Computed values

clean Co(0001), surface Co atom (bonded to 9 Co, and to O of the adsorbate; 0.1 Å above the adsorbate-free surface's top heavy atom; one of 2 alike) beside intact adsorbed acetic acid, surface concentration Γ = 1.19 nm⁻² by RPBE ΔSCF on r²SCAN+rVV10 geometries (remark: its calibration, in a metal, may not carry over; about the mean of a spin-split line) => core-level Co 2p3/2 binding energy (from the Fermi level, calibrated to one measured line) 778.06 eV
bare CoSi2(111), ending in a Si-Co-Si trilayer, surface Co atom (bonded to 7 Si, and to C of the adsorbate; 0.5 Å below the adsorbate-free surface's top heavy atom) beside intact adsorbed acetylacetone (enol), coverage 0.91 per nm² by RPBE ΔSCF on r²SCAN+rVV10 geometries (remark: its lab check passed, but had no case like this; its calibration, in a metal, may not carry over) => core-level Co 2p3/2 binding energy (from the Fermi level, calibrated to one measured line) 778.59 eV
clean Cu(111), Co atom (bonded to 7 C, and to Cu of the surface) of intact adsorbed CoCp(CO)2, surface concentration Γ = 1.14 nm⁻² by RPBE ΔSCF on r²SCAN+rVV10 geometries (remark: its lab check passed, but had no case like this; its calibration, in a metal, may not carry over; less sure for a transition metal in a compound) => core-level Co 2p3/2 binding energy (from the Fermi level, calibrated to one measured line) 779.12 eV
clean Mo(110), Co atom (in C6H5CoO; bonded to 6 C, and to 2 Mo of the surface) of the adsorbed product of the step CoCp(CO)2 → Co(C5H5)(CO)* + CO*, surface concentration Γ = 0.89 nm⁻² by r²SCAN ΔSCF on r²SCAN+rVV10 geometries (remark: its lab check passed, but had no case like this; its calibration, in a metal, may not carry over; the product may have lower forms; less sure for a transition metal in a compound) => core-level Co 2p3/2 binding energy (from the Fermi level, calibrated to one measured line) 778.83 eV
clean Ru(0001), Co atom (in C5H5Co; bonded to 5 C, and to 3 Ru of the surface) of the adsorbed product of the step Co(C5H5)(CO)* → Co(C5H5)* + CO* (earlier: CoCp(CO)2 dissociates at its bond to CO), surface concentration Γ = 0.99 nm⁻² by r²SCAN ΔSCF on r²SCAN+rVV10 geometries (remark: its lab check passed, but had no case like this; not fully relaxed in its magnetic state; may be in another magnetic state; its calibration, in a metal, may not carry over; the product may have lower forms; less sure for a transition metal in a compound) => core-level Co 2p3/2 binding energy (from the Fermi level, calibrated to one measured line) 778.43 eV